Calculated properties

Calculations on La4Ru (I4_1/amd, tetragonal) with r2SCAN yield an energy of decomposition with release of solid lanthanum of 0.13 eV per La atom.
Calculations on TeBr2 (P1, triclinic) with rev-vdW-DF2 yield an interchain Eb of 186 meV/Å and an energy of the isolated chain relative to the most stable bulk phase of 224 meV/Å.
With r2SCAN, we obtain for TaNbC2 (R-3m) a magnetic moment per atom of 0.0 μ_B/atom.
Calculations on RuB (P-6m2) with r2SCAN yield a formation energy of -0.4 eV per atom.